Computed values

At the rev-vdW-DF2 level, the band of the antisymmetric C-H stretch of CH3 bonded to C (mixed with the antisymmetric C-H stretch of CH2 bonded to C and Zn; 2 modes per cell) at the reacting site after the step O-SiMe3* + ZnEt2 → O-ZnEt* + SiMe3Et (earlier: SiMe3(NMe2) binds at O-H and loses NMe2 as HNMe2) on OH-terminated α-Al<sub>2</sub>O<sub>3</sub>(0001) with 15.3 bridging OH nm⁻² (A<sub>cell</sub> = 1.4 nm²) (remark: not checked against measurements; the product may have lower forms) shows an infrared intensity (per cell, field normal to the surface) of 58 km/mol.